First-principles data

Ta4SeS (P4mm); r2SCAN+rVV10; permittivity at 633 nm (ε1) -3.7; permittivity at 633 nm (ε2) 16
SrRuGe3 (P63/mmc); r2SCAN; permittivity at 633 nm (ε1) 27; permittivity at 633 nm (ε2) 21
CaMgAg (Cmcm); r2SCAN; permittivity at 633 nm (ε1) -14; permittivity at 633 nm (ε2) 8.6
Ti4RhPd3 (P4/mmm); r2SCAN; permittivity at 633 nm (ε1) -4.5; permittivity at 633 nm (ε2) 16
Ca2Pd6SiB (#166); r2SCAN; permittivity at 633 nm (ε1) 2.5; permittivity at 633 nm (ε2) 19
α-ThSi2-type lanthanum disilicide (#141); r2SCAN; permittivity at 633 nm (ε1) -3.4; permittivity at 633 nm (ε2) 18
Fe2RhAl3 (#123); r2SCAN; permittivity at 633 nm (ε1) -0.06; permittivity at 633 nm (ε2) 17
CrFePt2 (I-4m2); r2SCAN; permittivity at 633 nm (ε1) -2.0; permittivity at 633 nm (ε2) 31
YSc3Pt4 (P4/mmm); r2SCAN; permittivity at 633 nm (ε1) -6.1; permittivity at 633 nm (ε2) 8.5
Sr2IrSi (R3m); r2SCAN+rVV10; permittivity at 633 nm (ε1) -0.26; permittivity at 633 nm (ε2) 9.1
LiPd7 (#225); r2SCAN; permittivity at 633 nm (ε1) -15; permittivity at 633 nm (ε2) 15
MgRh6In5 (#65); r2SCAN; permittivity at 633 nm (ε1) 0.21; permittivity at 633 nm (ε2) 19
TiTa5Nb2 (#139); r2SCAN; permittivity at 633 nm (ε1) -4.7; permittivity at 633 nm (ε2) 8.3
Ag4Se2F (#63); r2SCAN; permittivity at 633 nm (ε1) 3.3; permittivity at 633 nm (ε2) 3.1
YPt3 (#194); r2SCAN; permittivity at 633 nm (ε1) 12; permittivity at 633 nm (ε2) 19
CaRu2B2 (#139); r2SCAN; permittivity at 633 nm (ε1) 6.5; permittivity at 633 nm (ε2) 10
La2Ru2Ge2C (#12); r2SCAN; permittivity at 633 nm (ε1) 6.8; permittivity at 633 nm (ε2) 15
SmPdSb2 (#129); r2SCAN; permittivity at 633 nm (ε1) -4.4; permittivity at 633 nm (ε2) 9.8
Y4Ga6Al7 (Im-3m); r2SCAN; permittivity at 633 nm (ε1) -17; permittivity at 633 nm (ε2) 34
Pd3Ag3Au2 (Immm); r2SCAN; permittivity at 633 nm (ε1) -7.8; permittivity at 633 nm (ε2) 15
BaNi2Ge2 (#139); r2SCAN; permittivity at 633 nm (ε1) -4.8; permittivity at 633 nm (ε2) 9.0
CoNi2IrAl4 (#166); r2SCAN; permittivity at 633 nm (ε1) -2.9; permittivity at 633 nm (ε2) 13
AuZnIn4 (P4/mmm); r2SCAN; permittivity at 633 nm (ε1) -34; permittivity at 633 nm (ε2) 30
YNi4Sn (#65); r2SCAN; permittivity at 633 nm (ε1) -8.9; permittivity at 633 nm (ε2) 16